{"compound": "MnPd14Cu", "space_group": "P4/mmm", "system": "neutral Cu-on-Pd antisite (site 1 of 5), 32-atom cell, from the pure elements", "method": "DFT-r2SCAN", "ΔEf [eV]": -0.1}
{"compound": "triclinic ordered In0.75Al0.25Sb", "space_group": "P-1", "system": "neutral interstitial hydrogen, 32-atom cell, chemical potentials of the pure elements", "method": "vdW-DF3-opt2", "remark": "doubtful: it includes the strain energy of another functional's geometry", "ΔEf [eV]": 0.7}
{"compound": "triclinic AgPS4", "space_group": "P-1", "system": "neutral missing silver atom (site 2 of 2), 36-atom cell, chemical potentials of the pure elements", "method": "rVV10", "ΔEf [eV]": 1.3}
{"compound": "HfVS2Se2", "system": "neutral Se vacancy in a sheet, 36-atom cell, from the pure elements", "method": "DFT-HSE06", "remark": "doubtful: it includes the strain energy of another functional's geometry", "ΔEf [eV]": 0.0}